According to r2SCAN, a (221) slab of B2 cesium auride has a surface energy σ of 0.22 J/m2.